First-principles data

| formula | space group | system | method | remark | result |
|---|---|---|---|---|---|
| all-amorphous HfO2-on-SiO2 stack | - | O atom (bonded to 1 Si at 1.61 Å and 1 Hf at 2.02 Å with an angle of 149°; 3.3 Å from the defect's centre; 0.2 Å into the amorphous SiO2 from the interface) at interstitial O (charge 0; 0.3 Å into the amorphous HfO2 from the interface) in a stack | HSE06 hybrid DFT | one small model of the interface; a lower structure may be missing | ground-state intrinsic atomic orbital charge q_IAO of O -0.88 e |
| Si32P4O74 model of phosphosilicate glass with one phosphorus atom per eight silicon atoms | - | reaction Si-O + H2S → Si-SH + H-O of one molecule with one Si-O bond, empty glass, r(Si–O) = 1.63 Å, one bond chosen for a low product energy, attacked SiO_4, leaving OSi_2, angle to the bond 137° | r2SCAN+rVV10 | the glass is a bond-switching model | Bader atomic charge Q of the attacked silicon centre 3.26 e; atoms-in-molecules (AIM) net charge of the leaving oxygen -1.63 e |
| gas-phase dissociation ZrCp(NMe2) → Zr(NMe2) + Cp | - | - | CCSD(T)//ωB97X-D3(BJ) | not checked against measurements; a ground state's spin is unsure | dissociation energy at 0 K 4.41 eV |
| 3C-SiC | - | nitrogen interstitial defect, net magnetization 0 μB (q = +1), 1 μB (q = 0) | DD-r2SCAN | the spin is unsure; a lower electronic state was found; such values missed their lab check | Franck–Condon energy EFC in final charge state +1, from the ground-state geometry of initial charge state 0 0.43 eV; Huang–Rhys factor on the q = +1 potential energy surface, starting from the q = 0 structure 5.3; effective phonon energy ħΩ in charge state +1, along the +1/0 configuration coordinate 76 meV; Franck–Condon energy EFC in final charge state 0, from the ground-state geometry of initial charge state +1 0.48 eV; Huang–Rhys factor on the q = 0 potential energy surface, starting from the q = +1 structure 5.6; effective phonon energy ħΩ in charge state 0, along the +1/0 configuration coordinate 81 meV |
| first intermediate in the aqueous cleavage of the Si-O bond of Si(OSiH3)2(CH3)-OSiH3 (a cluster model of a low-k organosilicate) by HF with H3O⁺ | - | 3 further explicit waters, etchant at 1 mol/L, its parts already together, associative path; at this point: adduct | ωB97M-V/SMD//B3LYP-D4 | - | Si–O(leaving group) Wiberg bond index 0.49; intrinsic atomic orbital partial charge on the central silicon atom 1.78 e; charge of the departing O atom in the intrinsic atomic orbital basis -0.97 e; Wiberg bond order (WBO) of the new silicon–fluorine bond 0.36 |
| amorphous GaZnO_x (Ga/Zn = 1/1) | - | O atom (bonded to 3 Ga; to 2 Ga without the defect; 2.78 Å from the defect) at an O vacancy holding one H (charge -1; as H on metal; the missing O was bonded to 2 Ga and 1 Zn; nearest metals Zn at 1.7 Å, Ga at 1.7 Å, Ga at 2.1 Å, Zn at 3.4 Å and Ga at 3.5 Å) | HSE06 on r2SCAN geometries | such values missed their lab check; a learned potential made the glass; metals trap two of the electrons | C_Q (e²qQ/h) of ¹⁷O 5.86 MHz |
| cubic ZnS | - | hydrogen interstitial defect, charge -1, C2v symmetry, atom: the defect's H, with 2 Zn as neighbours | r2SCAN meta-GGA | - | largest principal self-force constant with all other atoms frozen 6.03 eV/Å²; on-site force constant along the intermediate principal axis (all other atoms fixed) 4.27 eV/Å²; on-site IFC (softest axis, other atoms fixed) 2.47 eV/Å²; H − D isotopic difference in harmonic zero-point vibrational energy (ZPVE) 57 meV |
| amorphous In-Ga oxide (In:Ga = 2:1) | - | O atom (bonded to 2 In and 2 Ga at 1.90 to 2.28 Å), defect-free, quenched sample 8 | r2SCAN meta-GGA | such values missed their lab check; a learned potential made the glass | C_Q (e²qQ/h) of ¹⁷O -3.61 MHz; electric-field-gradient (EFG) asymmetry η 0.07 |
| α-cristobalite SiO2(101) with 4.9 single silanols per nm² | - | band of the Si-O stretch of OH bonded to Si (mixed with the motion of the slab's own bonds; bend of OH bonded to Si; 7 modes per cell) at the reacting site after the step O-H* + RuCpEt(CO)2 → O-Ru(C5H5)(CO)2* + C2H6, 1.6 nm² cell | rev-vdW-DF2 | the product may have lower forms | ⟨d⟩ of the stretching bonds 1.643 Å |
| acidic Zr–O hydrolysis (cluster: Zr(OH)3-OZr(OH)3, model for: ZrO2, etchant: aq. H3O⁺) | - | without additional explicit water molecules, etchant 1 mol L⁻¹, hydrolysis route | PBE0-D3(BJ)/SMD//B3LYP-D4 | this method missed its lab check; the change with temperature is unreliable; the metal has fewer neighbors than in many solids, so may react far more easily than its film; the metal may hold too few waters; with so few waters the barrier may be far off; ωB97M-V's barriers on metals are below measured ones; forms with a further bridge, which can be much lower, were left out | base-10 logarithm of the per-bond Eyring rate in s⁻¹ at 80 °C and an etchant concentration of 1 mol L⁻¹ 4.6; base-10 logarithm of the per-bond Eyring rate in s⁻¹ at 160 °C and an etchant concentration of 1 mol L⁻¹ 6.1 |
| cubic In2O3 | - | defect pair of a magnesium atom occupying an indium lattice site and a hafnium atom occupying an indium lattice site, global-minimum configuration found for each charge state | DD-r2SCAN | not checked against measurements | relaxation volume in charge state +1 with the Fermi level at the valence band maximum -3.9 Å^3; ΔV_rel (q = +1, EF = EC) 1.8 Å^3 |
| amorphous GaZnO_x (Ga/Zn = 1/2) | - | Zn atom (bonded to 4 O at 1.91 to 2.11 Å), pristine, quenched model 4 | r2SCAN meta-GGA | such values missed their lab check; a learned potential made the glass | ⁶⁷Zn NMR quadrupolar coupling parameter C_Q 24.3 MHz; electric-field-gradient (EFG) asymmetry η 0.61 |
| O vacancy near the interface of a HfO2 and SiO2 bilayer on Si(110), HfO2 outermost | - | site bound to 2 Si in amorphous SiO2, 0.2 Å from interface 1, where SiO2 meets the upper (110) face of silicon | TASK | one site in one model; the same calculation in HSE06 missed its lab check | effective Hubbard correlation energy U of the defect at charge 0 6.01 eV |
| amorphous GaZnO_x (Ga/Zn = 2/1) | - | O atom (bonded to 2 Ga and 1 Zn; 3.10 Å from the defect) (the higher in coupling of 2 such) at interstitial H (charge +1; as a hydroxyl; nearest metals Zn at 2.4 Å, Ga at 2.4 Å, Ga at 2.6 Å, Zn at 2.6 Å and Ga at 2.8 Å) | HSE06 on r2SCAN geometries | such values missed their lab check; a learned potential made the glass; includes a lasting rearrangement of the glass | C_Q (e²qQ/h) of ¹⁷O 5.62 MHz |
| zinc-blende InAs | F-43m | Cr on In's site, charge +1, 2 unpaired electrons, no free-carrier scattering, 1e20 defects/cm³ | PBEsol (partly with r2SCAN force constants) + T-matrix and Boltzmann transport | the same calculation in r2SCAN missed its lab check on dopants that give free carriers; the defect's scattering is probably a little low; leaves out scattering by the defect's spin or reorientation; the host's gap nearly or wholly closes in this functional; sensitive to a small gap between the defect's levels | suppression of the phonon thermal conductivity at 300 K 33 %; thermal resistivity increment ΔW (300 K) 23 m K/kW |
| TiSi2 | Fddd | I trapped at a vacancy of Si, I next to 5 Ti and 9 Si | r2SCAN meta-GGA | rough, from a coarse k-mesh | defect relaxation volume 11.0 Å^3 |
| non-crystalline In–Ga–Zn oxide with [In]:[Ga]:[Zn] = 3:1:2 | - | O atom (bonded to 4 In and 1 Zn; to 3 In and 1 Zn without the defect; 2.88 Å from the defect) at an O vacancy (charge +2; the missing O was bonded to 2 In and 1 Zn; nearest metals Zn at 2.2 Å, In at 2.3 Å, In at 2.4 Å, Zn at 2.7 Å and In at 3.0 Å) | HSE06 on r2SCAN geometries | such values missed their lab check; a learned potential made the glass; includes a lasting rearrangement of the glass | C_Q (e²qQ/h) of ¹⁷O 2.23 MHz |
| free-standing (001) slab of polar orthorhombic (Pca21) ZrO2 with 6 cation layers | - | Ps ∥ c, 1×2, 2 OH⁻ added on the face the polarization points toward and 2 H⁺ on the opposite face, 1 Nb for Zr with 1 N for O per 53 Å² cell, dopants in the first cation layer at the face the polarization points away from | r2SCAN+rVV10 | not checked against measurements | average bond-vector distortion on doping, cation layer 1 counted from the P⁺ face 0.00 Å; average bond-vector distortion on doping, cation layer 2 counted from the P⁺ face 0.00 Å; average bond-vector distortion on doping, cation layer 3 counted from the P⁺ face 0.01 Å; average bond-vector distortion on doping, cation layer 4 counted from the P⁺ face 0.01 Å; average bond-vector distortion on doping, cation layer 5 counted from the P⁺ face 0.05 Å; average bond-vector distortion on doping, cation layer 6 counted from the P⁺ face 0.12 Å |
| non-crystalline In–Ga–Zn oxide with [In]:[Ga]:[Zn] = 1:3:6 | - | O atom (bonded to 2 Ga and 1 Zn at 1.82 to 2.03 Å), pristine, quenched model 7 | HSE06 on r2SCAN geometries | such values missed their lab check; a learned potential made the glass | C_Q (e²qQ/h) of ¹⁷O 5.32 MHz |
| monoclinic HfO2 | P21/c | Mg on Hf's site next to Ta on Hf's site, charge -2, spin 1/2, about C1 symmetry, nucleus: O with 1 Hf at 1.97 Å, 1 Ta at 1.99 Å and 1 Mg at 2.15 Å, 1.99 Å from the atom with the most spin | HSE06 hybrid DFT | - | Np↑ − Np↓ in the atom's PAW sphere 0.003 electrons |
| CH3CH2I* → CH2CH2I* + H* step on an Ru(0001) slab with 3.1 Me-amd per nm² already adsorbed | - | 1.59 nm² cell, Me-amd: N,N'-dimethylacetamidinate | harmonic transition-state theory on r2SCAN+rVV10//rev-vdW-DF2 | the same calculation in rev-vdW-DF2 missed its lab check on clean surfaces' barriers; only an estimate, as no saddle converged; may be too fast, as any rise to the separated fragments isn't counted; a reactant or product has no intact minimum; further bonds break past the saddle | log10 of the forward rate coefficient in s⁻¹ at 200 °C 6.2; log10 of the forward rate coefficient in s⁻¹ at 300 °C 7.3; log10 of the forward rate coefficient in s⁻¹ at 400 °C 8.1 |
| amorphous InZnO_x (In/Zn = 1/2) | - | O atom (neighbours Zn at 1.91 Å (which has 4 O), Zn at 2.00 Å (5 O), In at 2.11 Å (6 O), Zn at 2.40 Å (5 O)), no defects, quench #3, broadening = 1 eV, energy calibrated to expt. ZnO peak | r2SCAN with half a core hole | not checked against measurements; a learned potential made the glass | O K-edge XAS peak cross-section (1st of 2 peaks) 1.06 Mb; O K-edge XANES peak height (absolute cross section, 2nd of 2 peaks) 1.13 Mb |
| hydroxylated α-Al2O3(0001) surface with 5.1 terminal and 5.1 bridging OH groups per nm² | - | O atom (bonded to C, and to Al of the surface) of intact adsorbed acetic acid, adsorbed at an areal density of 0.73/nm² | r2SCAN ΔSCF on r2SCAN+rVV10 geometries | not checked against measurements; a bond of the surface opens | O 1s core-electron binding energy shift (ΔCEBE) relative to O bound to C in an isolated AcOH molecule 1.16 eV; initial-state contribution to the O 1s core-level shift relative to O bonded to C in gas-phase AcOH 2.43 eV; final-state effect on the O 1s core-electron binding energy shift from O bonded to C in gaseous AcOH -1.27 eV |
| ZrHfO4 | Pc | defect pair of a titanium atom occupying a hafnium lattice site and a scandium atom occupying a hafnium lattice site, defect with net charge -1 in the polar orthorhombic polymorph, (001) planes occupied alternately by hafnium and zirconium | r2SCAN meta-GGA | - | O Bader charge (one atom, 3.9 Å from the defect center) -1.32 e; average net Bader charge of 2 oxygen atoms at a distance of 4.0 Å from the defect centre -1.33 e |